First-principles data

Task: estimate the DFT-HSE06 result for substitutional silver on the platinum site (AgPt) (10-fold site) in Pt₈Al₂Si (P1̄) (1 out of 24).
Answer: substitutional energy 0.50 eV

Task: estimate the DFT-r2SCAN result for neutral antisite strontium on the cesium sublattice (SrCs) (14-fold site) in Cs₂Sr₂AsSb (P4mm) (vs. pure elements, 24 atoms/cell).
Answer: ΔE_f 1.11 eV

Q: What does DFT (LDA) give for the (010) surface of Al3B2P4As (Cm) (3.6 Å film) (remark: doubtful: it includes the strain energy of another functional's geometry)?
A: The surface energy per unit area is 0.84 J m⁻².

Task: estimate the DFT-r2SCAN result for a slab cut parallel to the (110) plane of WRu₃Al₂ (roughly 8 Å in thickness, a {110} face of the cubic parent, outermost aluminum substituted with nickel).
Answer: vacuum work function 4.97 eV